formula; case; method; remark; soft-mode frequency along c [cm-1]; soft-mode share of the ionic permittivity along c
anatase TiO2 supercell of 8 formula units with 2 Ti replaced by Dy and 1 O vacancy; lowest arrangement found, stress-free, space group P1, the ideal anatase cell's axes a ≤ b; DFT-LDA; "the same calculation in r2SCAN+rVV10 missed its lab check; the anatase cell is probably only metastable; the anatase cell may be better seen as another phase, as it has trigonal-prismatic sites; the anatase cell is partly reconstructed"; 366; 0.08